We ran r²SCAN on Sc3GaO6 (Cmc21) (at 600 K) and found that its frequency below which phonons contribute 50% of κ_L in 100 nm grains is 89 cm-1 and its frequency below which phonons contribute 90% of κ_L in 100 nm grains is 324 cm-1.
When CaCu3O4 (Pm-3n, #223) (at 300 kelvin) is calculated with r²SCAN, the frequency below which phonons contribute 50% of κ_L in 100 nm grains is 117 cm-1 and the frequency below which phonons contribute 90% of κ_L in 100 nm grains is 290 cm-1.
When CdIn2GeAs4 (I-42m, #121) (at 300 kelvin) is calculated with r²SCAN+rVV10, the frequency below which phonons contribute 50% of κ_L in 100 nm grains is 47 cm-1 and the frequency below which phonons contribute 90% of κ_L in 100 nm grains is 113 cm-1.
We ran r²SCAN on YS2 (C2/m, #12) (at 300 kelvin) and found that its frequency below which phonons contribute 50% of κ_L in 100 nm grains is 87 cm-1 and its frequency below which phonons contribute 90% of κ_L in 100 nm grains is 181 cm-1.